Computed values

r2SCAN predicts that monoclinic Ca2Ge3O8 (C2/m, no. 12) has a ΔH_f of -2.36 eV per atom.
HSE06 gives rhombohedral Ca2Pt3O8 (R-3m, no. 166) a calculated band-gap energy of 2.91 eV.
PBEsol predicts that PtGa (P63/mmc) has a magnetic moment of 0.00 μB per atom.
r2SCAN predicts that the (100) surface of MgHg3S4 (P-43m) has a surface formation energy of 0.22 J m⁻².
r2SCAN+U predicts that orthorhombic Pt2CrTaO8 (Immm, no. 71) has a V/N of 10.9 Å³/atom.
r2SCAN predicts that hexagonal CsDyO2 (P63/mmc, no. 194) has a V/N of 18.4 Å³/atom.
r2SCAN gives orthorhombic MgCu6Al6 (Immm, no. 71) an average energy of a set of vacancies of 0.79 eV.
r2SCAN+rVV10 gives triclinic AlSb2Se2Cl4 (P-1, no. 2) a ΔH_f of -1.10 eV per atom.
r2SCAN predicts that orthorhombic ZrGa (Cmcm, no. 63) has a calculated density of 6.95 g/cm3, a decomposition energy ΔE_d (compound minus competing phases) of -53 meV atom⁻¹, an atomization energy per atom of 4.99 eV per atom and a density of states at the Fermi level of 0.54 per eV per atom.
the study of adsorption in HSE06+D4 (starting from r2SCAN's structures) gives Zr2AlN MAX phase (10-10) a HSE06+D4 adsorption energy of hydrogen of -1.04 eV.
r2SCAN+rVV10 predicts that monoclinic MoSb2O6 (C2/m, no. 12) has a ΔH_f of -1.66 eV per atom.
LDA gives the (10-10) surface of Ti3AlC2 (P63/mmc) a workfunction of 4.17 eV.
r2SCAN+rVV10 gives triclinic AgHg7In32Se24 (P1, no. 1) a V/N of 28.1 Å³/atom.
r2SCAN gives tetragonal ZrTi2Co3 (213) (P4/mmm, no. 123) a surface formation energy of 2.40 J m⁻².
r2SCAN+D4 gives rhombohedral Tb2SBr2 (0001) (R-3m, no. 166) a workfunction of 3.75 eV.
r2SCAN gives tetragonal SrAg4In8 (I4/mmm, no. 139) a modulus of elasticity in shear of 18 GPa and a Young modulus of 49 GPa.
HSE06 gives monoclinic Gd3LuTa12O36 (Cm, no. 8) a calculated band gap with SOC of 4.86 eV.
r2SCAN+rVV10 predicts that monoclinic Ag2AuBr6 (P21/c, no. 14) has a calculated density of 5.89 g/cm3, a decomposition energy ΔE_d (compound minus competing phases) of 24 meV atom⁻¹, an atomization energy per atom of 2.39 eV per atom and a density of states at the Fermi level of 0.31 per eV per atom.
HSE06 gives rhombohedral K5BrCl4 (R-3m, no. 166) a calculated smallest valence-to-conduction band separation at the same k-point of 5.80 eV.
r2SCAN predicts that orthorhombic SrCaInN (001) (Cmcm, no. 63) has a workfunction of 3.18 eV.
r2SCAN+rVV10 predicts that cubic Gd4As3 (I-43d, no. 220) has a compression modulus of 80 GPa.
r2SCAN+rVV10 gives the (110) surface of BaSn3S4 (Pm) a surface formation energy of 0.47 J m⁻².
G0W0 with the Bethe-Salpeter equation (from r2SCAN) gives clinopyroxene CaZnGe2O6 (remark: estimated for the indirect exciton, with the direct one at 5.11 eV) a calculated optical bandgap at the G0W0/BSE level of 4.93 eV.
r2SCAN predicts that the (001) surface of MgCd4O5 (I4/m) has a surface formation energy of 0.78 J m⁻².